Calculated properties

cubic aluminium antimonide in F-43m, substitutional La impurity at the Al site, neutral, off-site La, vacancy–interstitial-like, defect concentration 1×10²⁰ cm⁻³ | r2SCAN + T-matrix and Boltzmann transport (remark: this method missed its lab check; rough, as an atom is too loosely held to be harmonic) | lattice thermal conductivity at room temperature with a boundary scattering length of 20 nm: 3.59 W m-1 K-1 | lattice thermal conductivity at room temperature with a boundary scattering length of 100 nm: 6.08 W m-1 K-1 | lattice thermal conductivity at room temperature with a boundary scattering length of 1000 nm: 8.61 W m-1 K-1
CO adsorbed on bare Ge(111), with adatoms and rest atoms (2×2), coverage 0.60 per nm², reacted: its C on 2 Ge, inserted into a surface bond, and in the surface 1 Ge-Ge bond opened | ωB97M-V//r2SCAN+rVV10 (remark: the same calculation in r2SCAN+rVV10 missed its lab check; other products may be lower) | ΔE_ads, reactive, from the gas phase (exothermic < 0): -0.10 eV
amorphous oxide of In and Zn in the atomic ratio 5:1, O atom (bonded to 4 In; 3.40 Å from the defect) at interstitial H (charge -1; as H on metal; nearest metals In at 1.7 Å, In at 2.5 Å, In at 3.1 Å, In at 3.3 Å and In at 3.4 Å) | r²SCAN (remark: not checked against measurements; a learned potential made the glass; usually not the lowest form at this charge; includes a lasting rearrangement of the glass; without the cell's charged background, about 0.2 eV higher per unit of positive charge; with the core hole its sign may differ) | O 1s binding energy shift without final-state effects, relative to the O average in the defect-free film: 0.00 eV | O 1s binding energy shift in the initial-state approximation, relative to the same atom without the defect: -0.02 eV
ordered Hf0.5Zr0.5O2 in Pc, C–W defect pair (C(O)–W(Hf)), polar orthorhombic phase, Hf and Zr in alternate (001) planes, charge -1, spin 1/2, on the O site with 1 Hf and 2 Zr at a mean 2.11 Å, about C1 symmetry, nucleus: O with 1 Hf at 2.04 Å, 1 W at 2.09 Å and 1 Zr at 2.11 Å, 2.09 Å from the atom with the most spin | r2SCAN on HSE06 geometries | ¹⁷O quadrupole coupling constant: -2.27 MHz | spin density integrated over the atom's Voronoi cell: 0.053 electrons